Calculated properties

When S3Sb4SeTe2 (No. 26) is calculated with DD-r2SCANH with spin-orbit coupling, the DD-r2SCANH minimum direct gap minus fundamental gap is 0.03 eV. When Ho4BiS2 (Cmcm) is calculated with DFT (r2SCAN), the cell volume per atom is 24.5 Å³ per atom. When Ca3O4Sr (No. 221) is calculated with r2SCAN+rVV10, the cell volume per atom is 14.6 Å³ per atom. We ran DFT (r2SCAN) on STi2Zr (No. 63) and found that its elastic shear modulus is 86 GPa and its Young's modulus E is 216 GPa. We ran DFT (r2SCAN) on Ti3AsNH (Cmcm) and found that its density is 5.68 g/cm³, its atomisation energy per atom is 5.23 eV/atom and its DOS(EF) is 0.506 per eV per atom. We ran derived from a search for surface states (r2SCAN) on chalcopyrite CdGeP2 (I-42d) (remark: may differ on a face or cut of like energy) and found that its bulk bandgap retention at the surface with a semilocal functional is 75 %. When the (10-1) surface of Mg2NbN3 (C2/m) is calculated with DFT (r2SCAN), the ionisation energy is 4.50 eV. We ran r2SCAN+U on Ba8Cr7F40In (No. 1) and found that its calculated fundamental gap including spin–orbit effects is 4.03 eV.